Computed values

| formula | symmetry | case | theory | donor ionization energy [eV] | acceptor level above the VBM [eV] | energy separation between the deepest defect level and the nearest band edge [eV] |
|---|---|---|---|---|---|---|
| chalcopyrite silver gallium diselenide | #122 | Se monovacancy (V_Se) | r²SCAN, against HSE06's band edges | 0.83 | 0.89 | 0.57 |